| compound | system | theory | remark | result |
|---|---|---|---|---|
| gas-phase reaction SiMe3(NC4H8) + HF → SiMe3F + pyrrolidine | NC4H8: pyrrolidino | r2SCAN-D4//PBE0-D3(BJ) | not checked against measurements | heat of reaction at 298 K (ΔH, negative if exothermic) -93.8 kJ mol⁻¹ |
| 2H-AlN | Sb(i), in the lowest form on its migration path | r2SCAN meta-GGA | depends on the cell's size; a rival form or path lies close; not checked against measurements | trace of the relaxation volume tensor for q = -1, EF at the VBM 29.5 Å3; ΔV_rel (q = -1, EF = EC) 22.8 Å3 |
| beta-N4Si3 | Os(Si), net spin 2 μB at charge -4 and 1 μB at charge -5, in a metastable form at charge -5 | HSE06 hybrid DFT | one charge is never the lowest (negative U); the spin is unsure; an unsure charge correction; such energies were too low in their lab check | Franck-Condon photoionization energy for electron release from charge -5 1.41 eV; vertical emission energy for radiative capture of a hole by the defect in charge state -5 4.36 eV |
| hafnium-doped wurtzite AlN (6.25% of the cation sites) with 2.08% compensating cation vacancies | (0001) film at -2% biaxial strain, one quasi-random Al44Hf3N48 cell, single domain | DFT-LDA | not checked against measurements | second-order elastic constant C11 389 GPa; second-order elastic constant C12 169 GPa; second-order elastic constant C13 119 GPa; second-order elastic constant C33 371 GPa; second-order elastic constant C44 94 GPa |